DFT results

r2SCAN+D3(BJ)-ATM predicts that As1 Be1 Cs2 P1 Rb2 (R3m) (+0.75% biaxial strain in the (0001) plane) has a strain energy per atom of 0.471 meV per atom and a mean biaxial stress (tension positive) of 0.252 GPa.

LDA predicts that Al1 Hf1 Ir1 Ru1 (F-43m) has a lowest zone-centre optic mode frequency (negative when imaginary) of 175.0 cm^-1.

r2SCAN-L predicts that Sn2GeSi (Pmm2) has a DOS within ~0.2 eV of EF of 0.044 states/eV per atom.

HSE06 gives Hf1 In3 Ta2 Ti6 (Cmmm) a DOS within ~0.4 eV of EF of 0.714 states/eV per atom.

SevenNet-l3i5+D3(BJ) (machine-learned potential) gives Ge1 Sb1 Te3 (R-3) (remark: without LO-TO splitting) a top zone-centre optical mode of 259 cm^-1.

r²SCAN gives Gd1 Ir3 Pt2 (Cmmm) a DOS within ~0.4 eV of EF of 0.741 states/eV per atom, a spin polarisation of the electronic states near the Fermi level of 2.51 % and a highest spin moment of any atom of 7.057 μ_B.

PET-OMat-S (machine-learned potential) gives Sr2Sc2O5 (C2/m) a GH of 51.33 GPa, a VRH Young's modulus of 134.3 GPa, a polycrystalline Poisson's ratio ν (Hill average) of 0.308, an aggregate compressional wave velocity VP of 6.466 km s⁻¹, a vt (polycrystal) of 3.405 km s⁻¹ and a ΘD (elastic) of 466.1 K.

PBEsol predicts that Li2 Na1 P1 (R3m) (remark: doubtful) has a harmonic mean of the directional hole effective masses of 0.370 m_0.